First-principles data

At the r2SCAN level, the (110) surface of TlFe2Se2 (Cmcm) (ending in Se over Tl) shows a work function of 4.0 eV.

According to r2SCAN, the GdCd₂ (0001) surface (P6/mmm) (a half layer of Gd termination above 2 Cd) has a mean of the two principal surface stresses (tension positive) of 0.0 N/m.

According to r2SCAN, the theta-Cr₇Al₄₅ (001) surface (a half layer of Al termination above Al and Al) has a work function of 4.2 eV.

According to r2SCAN, the (201̄) facet of antimony pentoxide (Sb₂O₅) (C2/c) (O (out of 3 O) termination above a half layer of Sb, O, 2 O (out of 3 O) and O) (remark: The electron affinity lies outside the usual range, so it may be wrong) has a vertical relaxation of surface oxygen (negative towards the centre of the slab) of 0.50 Å.

At the r2SCAN with HSE06 band edges level, the La_Ca defect in orthorhombic dicalcium silicide (site 4c at 0.02 0.25 0.18, in the growth that favours it most) (remark: further charges may be stable) shows a formation energy (E_F = E_g/2) of 0.12 eV.

At the PBE0 level, the B_Al–C_N complex in aluminum nitride (AlN) (remark: B_Al–C_N(+5) has rearranged away from the named sites; B_Al–C_N(+5) may not be converged; C_N(+4) may not be converged) shows a binding energy for (B_Al-C_N)⁺⁵ from B_Al⁺¹ + C_N⁺⁴ (energy cost of separating the pair) of 2.95 eV.

At the r2SCAN level, the δ-AuSn (101̄0) surface (Sn termination above 2 Au) shows a mean of the two principal surface stresses (tension positive) of -0.3 N/m.

According to r2SCAN+rVV10, CuSbTe (C2/m) has a Cu–Cu nearest-neighbor distance of 2.55 Å, a distance between the nearest copper and tellurium atoms of 2.58 Å and a distance between the nearest copper and antimony atoms of 2.67 Å.